DFT results

r2SCAN0 gives EuB6 [Pm-3m] a spin moment of Eu of 6.90 μB.
r2SCAN+D3 predicts that europium (Eu) [Im-3m, #229] has a spin moment of Eu of 7.27 μB. When Eu (bcc, Im-3m) is measured, the ordered moment is 5.9 μB (for Eu, helicoidal structure).
r2SCANh predicts that BaEu2ZnO5 [Pnma, #62] has a spin moment of Eu of 5.94 μB.
r2SCAN+D4 predicts that EuIn2As2 [P6_3/mmc, #194] has a spin moment of Eu of 6.86 μB.
optB86b-vdW predicts that rock salt europium selenide has a spin moment of Eu of 6.75 μB. Measurements on it find an ordered moment of 6.96 μB (NaCl type, for Eu, extrapolated to 0 K).
r2SCAN+D3 gives Eu3Fe5O12 [Ia-3d] a spin moment of Eu of 6.02 μB and a spin moment of Fe of 3.78 μB.
HSEsol predicts that Eu3In2P4 [Pnnm, #58] has a spin moment of Eu of 6.88 μB.
LDA gives EuCdGeSe4 [Ama2] a spin moment of Eu of 6.72 μB.